{"compound": "WTiZrHf2N5", "space_group": "Imm2", "method": "GGA-PBEsol", "N(E) within ~0.4 eV of EF [states/eV per atom]": 0.393}
{"compound": "AgGa3Mg8Li4", "space_group": "Pm-3m", "method": "PBE+D3(BJ)", "N(E) within ~0.4 eV of EF [states/eV per atom]": 0.239}
{"compound": "Ti3TaSi4", "space_group": "Pmmm", "system": "neutral vacant Ti site (site 1 of 3), 32-atom supercell", "method": "GGA-PBEsol", "N(E) within ~0.4 eV of EF [states/eV per atom]": 0.591}
{"compound": "ScVS2Se2", "space_group": "P3m1", "system": "As substituting for S (next to 3 V), 1 in 8", "method": "vdW-DF-C09", "N(E) within ~0.4 eV of EF [states/eV per atom]": 0.526}
{"compound": "cubic LaTiO3", "space_group": "Pm-3m", "method": "BLYP", "N(E) within ~0.4 eV of EF [states/eV per atom]": 0.518}
{"compound": "PtSrSb", "space_group": "P-6m2", "system": "neutral antisite Sb on the Pt sublattice, (0001) biaxial strain ε = +0.75% (indexed on the ordered crystal's axes), 24 atoms per cell", "method": "GGA-PBEsol", "N(E) within ~0.4 eV of EF [states/eV per atom]": 0.441}
{"compound": "LaY3Se4", "space_group": "Pm-3m", "system": "Lu substituting for La, 1 in 4", "method": "r²SCAN", "N(E) within ~0.4 eV of EF [states/eV per atom]": 0.521}
{"compound": "LiNbO3-type FeInO3", "method": "GGA-PBEsol", "remark": "not the ground state", "N(E) within ~0.4 eV of EF [states/eV per atom]": 0.679, "electron spin polarization in an energy window around EF [%]": -57.62, "max. atomic spin moment ms [Bohr magnetons]": 2.711}
{"compound": "SnLaCa", "space_group": "P6_3/mmc", "system": "neutral antisite Sn on the Ca sublattice, 36-atom supercell", "method": "r²SCAN", "N(E) within ~0.4 eV of EF [states/eV per atom]": 0.611}
{"compound": "Sc5YN6", "space_group": "P-3m1", "system": "substitutional Cd on the Sc site (site 3 of 3), 1 in every 15 substituted", "method": "GGA-PBEsol", "remark": "doubtful", "N(E) within ~0.4 eV of EF [states/eV per atom]": 0.129}
{"compound": "Ge2PbC3", "space_group": "P3m1", "system": "neutral O interstitial, 24-atom cell", "method": "TPSS", "N(E) within ~0.4 eV of EF [states/eV per atom]": 0.114}
{"compound": "calcite-type FeBO3", "space_group": "R-3c", "system": "Si substituting for B, 12.5% Si", "method": "GGA-PBEsol", "remark": "not the ground state; doubtful: two programs disagree under PBEsol", "N(E) within ~0.4 eV of EF [states/eV per atom]": 0.455, "electron spin polarization in an energy window around EF [%]": -68.71}
{"compound": "TaNbSe8", "space_group": "P422", "method": "GGA-PBEsol", "N(E) within ~0.4 eV of EF [states/eV per atom]": 0.274}
{"compound": "NbHfCN", "space_group": "R3m", "method": "GGA-PBEsol", "N(E) within ~0.4 eV of EF [states/eV per atom]": 0.313}
{"compound": "AlNb2TaCN3", "space_group": "Pmm2", "method": "r²SCAN", "N(E) within ~0.4 eV of EF [states/eV per atom]": 0.324}
{"compound": "rock-salt nickelous oxide", "method": "GGA-PBEsol", "remark": "doubtful", "N(E) within ~0.4 eV of EF [states/eV per atom]": 0.904, "max. atomic spin moment ms [Bohr magnetons]": 0.806, "experiment": "ordered moment 1.8 μB (for Ni, antiferromagnetic)"}
{"compound": "NaZnH3", "space_group": "Pm-3m", "method": "GGA-PBEsol", "N(E) within ~0.4 eV of EF [states/eV per atom]": 0.071}
{"compound": "CrV3", "space_group": "Fm-3m", "system": "substitutional Ta on the vanadium site (next to 4 Cr and 4 V), 1 in every 24 substituted", "method": "r²SCAN", "N(E) within ~0.4 eV of EF [states/eV per atom]": 1.335}
{"compound": "WMo2VS8", "space_group": "Pmm2", "method": "vdW-DF-C09", "N(E) within ~0.4 eV of EF [states/eV per atom]": 0.245}
{"compound": "W3Mo2Ge4Si6", "space_group": "I4mm", "system": "As substituting for Ge (site 1 of 4), 25% As", "method": "DFT-LDA", "N(E) within ~0.4 eV of EF [states/eV per atom]": 0.265}
{"compound": "TiNiCdTe4", "system": "neutral vacant Cd site in a sheet, 28-atom supercell", "method": "GGA-PBE", "N(E) within ~0.4 eV of EF [states/eV per atom]": 0.871, "electron spin polarization in an energy window around EF [%]": 0.10, "max. atomic spin moment ms [Bohr magnetons]": 0.441}
{"compound": "AuInTe2", "space_group": "R3m", "system": "Si substituting for In, 14.3% Si", "method": "GGA-PBE", "N(E) within ~0.4 eV of EF [states/eV per atom]": 0.221}
{"compound": "In2CO", "space_group": "R3m", "method": "DFT-LDA", "N(E) within ~0.4 eV of EF [states/eV per atom]": 0.192}
{"compound": "RuIr", "space_group": "P4/mmm", "system": "neutral Ru-on-Ir antisite, 32-atom cell", "method": "GGA-PBE", "N(E) within ~0.4 eV of EF [states/eV per atom]": 0.971}